Simulation summary

Q: What does DFT-PBE give for Sr2NbAuO6 [Fm-3m]?
A: The crystallographic density D$_{x}$ is 6.625 g cm⁻³, the nearest-neighbor distance averaged over all atoms is 2.180 Å, the cell length a is 8.255 Å and the average Au-site bond length (6 nearest neighbors) is 2.155 Å.